{"formula": "Zr₅Ag₀.₇₁₄Al₀.₂₈₆Sb₃", "sg": "P6₃/mcm", "case": "substitutionally disordered alloy", "xc": "DFT-r2SCAN", "formation energy [eV/atom]": -0.7}
{"formula": "Sr4Te3S", "sg": "P2/c", "xc": "r2SCAN+rVV10", "formation energy [eV/atom]": -2.1}
{"formula": "Ta1.75Ru0.25O5", "sg": "C2/c", "case": "random alloy", "xc": "DFT-r2SCAN", "formation energy [eV/atom]": -2.8}
{"formula": "ScRu1.5Mn0.5", "sg": "P63/mmc", "case": "random alloy", "xc": "DFT-r2SCAN", "formation energy [eV/atom]": -0.4}